When TbNiAl (P-62m) is calculated with r2SCAN meta-GGA, the distance between the nearest nickel and aluminum atoms is 2.54 angstrom and the distance between the nearest terbium and nickel atoms is 2.86 angstrom.
We ran r2SCAN meta-GGA on Mg3WPt12 (P4/mmm) and found that its distance between the nearest magnesium and platinum atoms is 2.74 angstrom, its shortest Pt–Pt bond length is 2.74 angstrom and its distance between the nearest tungsten and platinum atoms is 2.74 angstrom.
We ran r2SCAN meta-GGA on As3Ca2InPd4 (P-4m2) and found that its distance between the nearest palladium and arsenic atoms is 2.43 angstrom, its distance between the nearest palladium and indium atoms is 2.67 angstrom and its distance between the nearest calcium and arsenic atoms is 3.19 angstrom.
When La3CuAg2 (P4/mmm) is calculated with r2SCAN meta-GGA, the distance between the nearest lanthanum and copper atoms is 3.17 angstrom and the distance between the nearest lanthanum and silver atoms is 3.29 angstrom.
When CaRuGe3 (P63/mmc) is calculated with r2SCAN meta-GGA, the distance between the nearest ruthenium and germanium atoms is 2.50 angstrom and the distance between the nearest calcium and germanium atoms is 3.04 angstrom.
When C2Cl9P (R-3m) is calculated with r²SCAN+rVV10, the distance between the nearest carbon and chlorine atoms is 1.77 angstrom, the distance between the nearest carbon and phosphorus atoms is 2.01 angstrom and the distance between the nearest phosphorus and chlorine atoms is 2.05 angstrom.
When Ni3Pb2Se2 shandite is calculated with r2SCAN meta-GGA, the distance between the nearest nickel and selenium atoms is 2.28 angstrom and the distance between the nearest nickel and lead atoms is 2.83 angstrom.
We ran r2SCAN meta-GGA on Ta4CuSi (I422) and found that its distance between the nearest copper and silicon atoms is 2.49 angstrom and its distance between the nearest tantalum and copper atoms is 2.65 angstrom.